1. dried amorphous SiO2, with strained, exposed Si and 1.4 free OH per nm², C atom (in C2H5S; bonded to 2 H, C and S) of reacted EtSH (split into C2H5S (on Si) and H (on O)), coverage 0.69 per nm²: HSE06 ΔSCF on r2SCAN+rVV10 geometries (remark: not checked against measurements; one small patch, and a learned potential made the glass; the surface is metastable, as it has a lower form; other products may be lower) core-level C 1s binding-energy shift (relative to C bonded to 2 H, C and S in gaseous EtSH) -0.67 eV